Calculated properties

When ordered WS1.5Se0.5 (space group P-3m1, No. 164) is calculated with GFN1-xTB (tight binding), the total energy with respect to the P3m1-ordered phase is 5.636 meV per atom.